Computed values

HSE06 ΔSCF on r2SCAN+rVV10 geometries predicts that a surface F atom (bonded to Hf; accepting an H bond from O; 1.6 Å below the adsorbate-free surface's top heavy atom) beside intact adsorbed MeOH on amorphous HfO₂ surface with F at an areal density of 6.7 atoms/nm² (at a coverage of 0.84/nm²) (remark: its lab check passed, but had no case like this; one small patch, and a learned potential made the glass; the surface is metastable, as it has a lower form; a bond of the surface opens) has a binding energy E_b of the fluorine 1s level with respect to the vacuum level of the surface without adsorbates (calibrated to one measured line) of 690.84 eV.
transition-state theory with Eckart tunneling on ωB97M-V//ωB97X-D3(BJ) predicts that the gas-phase abstraction Ni(Me-amd)2 + OH → Ni(CH3NC(CH2)NCH3)(Me-amd) + H2O (Me-amd: N,N'-dimethylacetamidinate) (remark: not checked against measurements; overstated, as the saddle lies below the reactants) has a log₁₀ of the second-order rate constant (cm³ molecule⁻¹ s⁻¹) in the infinite-pressure limit at 100 °C of -9.3, a log₁₀ of the second-order rate constant (cm³ molecule⁻¹ s⁻¹) in the infinite-pressure limit at 200 °C of -9.3, a log₁₀ of the second-order rate constant (cm³ molecule⁻¹ s⁻¹) in the infinite-pressure limit at 300 °C of -9.6 and a log₁₀ of the second-order rate constant (cm³ molecule⁻¹ s⁻¹) in the infinite-pressure limit at 400 °C of -10.1.
RPBE on r2SCAN geometries gives B substituted at the Ta position in non-crystalline Ta₄₀W₃₅Si₂₅ (site-averaged) (remark: not checked against measurements; a learned potential made the glass; only 1 site gave a value; sites were chosen for an easy hop of the host's atom) a migration energy for exchange with a neighbouring Ta vacancy of 0.63 eV.
HSE06 gives a vacancy on an O site in a stack of m-HfO₂(010) with Mo(110) electrodes on both sides (monoclinic HfO₂ region, 9.1 Å away from the last atomic plane of the electrode at interface 2, bonded to 4×Hf, 9.4×10¹³ cm⁻²) (remark: one site in one model) a defect charge state with E_F aligned to the electrode Fermi level of 0.00 e, a change in the electrode's Bader electron count caused by the defect of -0.01 and a closest Hf-Hf approach across the vacancy of 3.37 Å.
DD-RSH-CAM predicts that interstitial Pd in HfZrO4 [Cmmm] (remark: a lower state may be missing; this method missed its lab check on levels) has an E_ZPL (electron capture, initial charge +2) of 3.30 eV, a d_FC (electron capture, initial charge state +2) of 1.61 eV, a photoluminescence peak energy for radiative recombination of a conduction-band electron with the defect in charge state +2 of 1.69 eV and an emission bandwidth at 300 K for electron capture by a center of charge +2 of 0.85 eV.
r2SCAN+rVV10 predicts that the ligand transfer F* + SiCl3(CH3) → Cl* + SiFCl2(CH3), which hands Cl to a top Ga atom (originally bonded to 5 F) on GaF₃(011̄2), fivefold site (periodic surface cell, 2.01 nm² in area) (remark: not checked against measurements) has a binding energy of the reactant on the surface before reaction (negative if bound) of -0.91 eV and a ΔE_rxn (separated reactants → adsorbed products, before desorption) of -1.48 eV.
HSE06 predicts that interstitial C in diamond-cubic Ge [Fd-3m] (at the measured lattice, charge +1, spin 1/2, about C2v symmetry, nucleus: Ge with 4 Ge at 2.39 to 2.45 Å, 3.53 Å from the atom with the most spin, mean of 2 alike) (remark: the isotropic part lacks core polarization) has a principal HFCC A(⁷³Ge), smallest in magnitude of -9.53 MHz, a germanium-73 hyperfine tensor eigenvalue with the middle absolute value of -9.70 MHz and a principal ⁷³Ge HFCC of greatest magnitude of -17.2 MHz.
harmonic transition-state theory on optB88-vdW//rev-vdW-DF2 gives the reaction MoO2(acac)2* → MoO2(CH3C(O)CHC(CH2)O)(acac)* + H* on Mo(321) precovered with 7.8 O per nm² (1.67 nm² cell, acac: acetylacetonate) (remark: the same calculation in rev-vdW-DF2 missed its lab check on clean surfaces' barriers; may be too fast, as any rise to the separated fragments isn't counted) a 200 °C forward rate constant, log10(k/s⁻¹) of 4.6, a 300 °C forward rate constant, log10(k/s⁻¹) of 5.6, a 400 °C forward rate constant, log10(k/s⁻¹) of 6.4 and a base-10 logarithm of the reaction probability per incident gas molecule at 300 °C, if not blocked by the layer of 0.0.
r2SCAN gives palladium incorporated on the barium sublattice in tetragonal BaTiO₃ [P4mm, No. 99] (remark: the perfect host is probably unstable at 0 K) a d_min(Pd–O), q = +2 of 1.90 Å, a Pd dopant offset from the lattice site at q = +2 of 1.00 Å, a d_min(Pd–O), q = +1 of 1.94 Å, a Pd dopant offset from the lattice site at q = +1 of 1.28 Å, a d_min(Pd–O), q = 0 of 2.03 Å and a Pd dopant offset from the lattice site at q = 0 of 1.48 Å.
harmonic transition-state theory on RPBE//rev-vdW-DF2 gives the reaction RhCl(PF3)2* + Al* → Rh(PF3)2* + AlCl* on Rh(211) (remark: a bond is so stretched that an adsorbate may be little more than its pieces; the barrier may be far too high, as the path may not begin at the reactant's lowest pose; the path may not begin at the reactant's pose; further bonds break past the saddle) a log10(k_f/s⁻¹) at 200 °C, per site at unit coverages of 4.7, a log10(k_f/s⁻¹) at 300 °C, per site at unit coverages of 6.0 and a log10(k_f/s⁻¹) at 400 °C, per site at unit coverages of 7.0.
LAK on r2SCAN geometries predicts that a Zn atom (bonded to 5 O; to 4 O without the defect; 3.27 Å from the defect) at an O vacancy with one H 3.2 Å away (charge -1; as H on metal; the missing O was bonded to 1 In, 1 Ga and 2 Zn; the metals nearest to the vacant site are Ga at 1.5 Å, In at 1.9 Å, Zn at 2.2 Å, In at 3.0 Å and In at 3.6 Å) in amorphous InGaZnO_x (In/Ga/Zn molar ratio 2/1/2) (remark: such values missed their lab check; a learned potential made the glass; metals trap two of the electrons, and in HSE06 such forms are almost never as stable as charge +1; the sign means little, as η is near 1) has a zinc-67 quadrupolar coupling C_Q of 18.9 MHz.
r2SCAN gives an O atom (neighbours Ga at 1.80 Å (which has 4 O), Ga at 1.86 Å (4 O), Ga at 2.27 Å (4 O); 2.59 Å from the defect) at an O vacancy (charge 0; the missing O was bonded to 2 In and 1 Ga; nearest metals Ga at 1.4 Å, In at 2.0 Å, In at 2.0 Å, Ga at 3.1 Å and Zn at 3.1 Å) in InGaZnO₄ (amorphous, low density, 4.75 g/cm³) (remark: such values missed their lab check; a learned potential made the glass) a ¹⁷O QCC (C_Q) of 5.64 MHz and a η_Q of 0.43.
HSE06 on r2SCAN geometries gives an O atom (bonded to 3 Ga; 3.20 Å from the defect) at interstitial H (charge -1; as H on metal; nearest metals Zn at 1.6 Å, Ga at 1.8 Å, Ga at 2.6 Å, Ga at 3.2 Å and In at 3.2 Å) in amorphous InGaZnO_x (In/Ga/Zn molar ratio 1/2/1) (remark: such values missed their lab check; a learned potential made the glass; usually not the lowest form at this charge; includes a lasting rearrangement of the glass) a ¹⁷O QCC (C_Q) of 5.35 MHz.
r2SCAN predicts that the complex formed by nitrogen incorporated on the oxygen sublattice and carbon incorporated on the oxygen sublattice in monoclinic ZrO₂ [P2₁/c, No. 14] (charge +1, at a 3-fold site of O, C1 symmetry, atom: the defect's C, with 1 N and 4 Zr as neighbours) has an on-site force constant along the stiffest axis (all other atoms fixed) of 59.0 eV/Å², a self-force constant along the middle principal axis with the rest of the lattice frozen of 9.88 eV/Å² and a lowest eigenvalue of the single-atom Hessian (all other atoms frozen) of 8.29 eV/Å².
harmonic transition-state theory on r2SCAN+rVV10//rev-vdW-DF2 predicts that the reaction CH3CHNCH3* → CH3CNCH3* + H* on Co/Si-terminated CoSi2(110) (remark: the same calculation in rev-vdW-DF2 missed its lab check on barriers) has a 200 °C forward rate constant, log10(k/s⁻¹) of 10.3, a 300 °C forward rate constant, log10(k/s⁻¹) of 10.8, a 400 °C forward rate constant, log10(k/s⁻¹) of 11.1, a log10 k_b (s⁻¹ per site, unit coverages) at 300 °C of 7.7 and a log10 of the reactive sticking coefficient at 300 °C of 0.0.
RPBE//rev-vdW-DF2 predicts that the reaction H2* + I* → HI* + H* on Al-terminated Al3Ti(110) precovered with 6.4 I per nm² (slab area 1.4 × 10⁻¹⁴ cm² per cell) (remark: the layer has a lower arrangement that the search missed; the surface itself rearranges; the clean surface was searched harder than the layer; a reactant or product has no intact minimum) has a difference in gas-referenced transition-state energy between the covered and clean surfaces (covered − clean) of 0.83 eV.